Simulation summary

PBE run on TiWRu₂ (P4/mmm, #123), ε_biax = -3% in the (001) plane (remark: doubtful) finished: energy relative to the unstrained cell = 30.20 meV/atom
PBE run on BaFe₂P₂O₈ (P1̄, #2), +0.8% uniaxial strain parallel to [010] (remark: doubtful: the cell's symmetry or starting geometry may have kept it from a lower structure) finished: energy relative to the unstrained cell = 1.797 meV/atom, uniaxial stress, positive in tension = 1.817 GPa
PBEsol run on Si₃GeSn₂ (Cm, #8), -2.25% uniaxial strain parallel to [001] finished: energy relative to the unstrained cell = 4.257 meV/atom, uniaxial stress, positive in tension = -2.364 GPa
PET-MAD-S 1.6 (machine-learned potential) run on cubic LAO (Pm3̄m, #221), (001) plane strained biaxially by +1.6%, remaining dimensions unchanged finished: energy relative to the unstrained cell = 7.629 meV/atom, mean in-plane stress, positive in tension = 6.792 GPa
PET-OMAD-S (machine-learned potential) run on zinc-blende SiGe, ε_biax = -0.75% in the (001) plane finished: energy relative to the unstrained cell = 0.972 meV/atom, mean in-plane stress, positive in tension = -0.979 GPa
Stillinger-Weber (force field) run on Cd₂ZnSe₃ (I4̄m2, #119), (001) plane strained biaxially by +3%, remaining dimensions unchanged finished: energy relative to the unstrained cell = 18.90 meV/atom, mean in-plane stress, positive in tension = 3.697 GPa
CHGNet 0.3.0 (machine-learned potential) run on SnSSe, ultrathin sheet, biaxially strained in plane by -1% finished: energy relative to the unstrained cell = 0.708 meV/atom, mean in-plane stress, positive in tension = -0.275 N/m
PBEsol run on CsRbAg₄I₆ (Amm2, #38), +2.4% uniaxial strain parallel to [010] finished: energy relative to the unstrained cell = 0.696 meV/atom, uniaxial stress, positive in tension = 0.248 GPa
PBE+D3(BJ) run on WMoS₂Se₂ (P6̄m2, #187), ε_biax = -3% in the (0001) plane finished: energy relative to the unstrained cell = 29.00 meV/atom, mean in-plane stress, positive in tension = -8.712 GPa
rigid-ion Morse (force field) run on Sn₃GeO₈ (C2/m, #12), ε_biax = -1.5% in the (001) plane finished: energy relative to the unstrained cell = 5.902 meV/atom, mean in-plane stress, positive in tension = -5.642 GPa
MEAM (force field) run on alpha-Ti (P63/mmc), +1.6% biaxial strain in the (0001) plane finished: energy relative to the unstrained cell = 5.057 meV/atom, mean in-plane stress, positive in tension = 2.783 GPa
r2SCAN run on Ge4SSe3 (Pm), +2.4% uniaxial strain along [100] (remark: doubtful: it includes the strain energy of another functional's geometry) finished: energy relative to the unstrained cell = -1.764 meV/atom
r2SCAN run on fluorite calcium fluoride, +1.5% strain along [110], no Poisson relaxation finished: energy relative to the unstrained cell = 0.871 meV/atom, uniaxial stress, positive in tension = 2.091 GPa
MACE-MPA-0+D3(BJ) (machine-learned potential) run on ZrPtS₄ (P2/m, #10), +3% uniaxial strain parallel to [001] finished: energy relative to the unstrained cell = 3.914 meV/atom, uniaxial stress, positive in tension = 1.974 GPa
MACE-MPA-0 (machine-learned potential) run on SiSn (P3m1, #156), ε_biax = -1.5% in the (0001) plane finished: energy relative to the unstrained cell = 3.513 meV/atom, mean in-plane stress, positive in tension = -1.367 GPa
PET-MAD-S 1.6+D3(BJ) (machine-learned potential) run on InGaAlN₃ (P3m1, #156), ε_biax = +0.75% in the (0001) plane finished: energy relative to the unstrained cell = 1.627 meV/atom, mean in-plane stress, positive in tension = 2.756 GPa